Simulation summary

1. CH2CO adsorbed on the Cu (111) facet: rev-vdW-DF2 (remark: this method missed its lab check on binding energies) ΔG_ads (harmonic approximation, 200 °C, 10 Pa) 0.75 eV, ΔG_ads (harmonic approximation, 300 °C, 10 Pa) 0.97 eV, ΔG_ads (harmonic approximation, 400 °C, 10 Pa) 1.19 eV
2. CF3CHO adsorbed on the Rh (211) facet: RPBE//rev-vdW-DF2 (remark: the same calculation in rev-vdW-DF2 missed its lab check on binding energies) ΔG_ads (harmonic approximation, 200 °C, 10 Pa) 0.63 eV, ΔG_ads (harmonic approximation, 300 °C, 10 Pa) 0.91 eV, ΔG_ads (harmonic approximation, 400 °C, 10 Pa) 1.18 eV
3. CH3NCH2 adsorbate on the silicon-terminated (111) face of TiSi2 in the C54 structure: RPBE//rev-vdW-DF2 (remark: the same calculation in rev-vdW-DF2 missed its lab check on binding energies) ΔG_ads (harmonic approximation, 200 °C, 10 Pa) 0.63 eV, ΔG_ads (harmonic approximation, 300 °C, 10 Pa) 0.91 eV, ΔG_ads (harmonic approximation, 400 °C, 10 Pa) 1.18 eV
4. PH3 adsorbed on the Co/Si-terminated CoSi2(110) surface: r2SCAN+rVV10//rev-vdW-DF2 (remark: the same calculation in rev-vdW-DF2 missed its lab check on binding energies) ΔG_ads (harmonic approximation, 200 °C, 10 Pa) -0.34 eV, ΔG_ads (harmonic approximation, 300 °C, 10 Pa) -0.11 eV, ΔG_ads (harmonic approximation, 400 °C, 10 Pa) 0.12 eV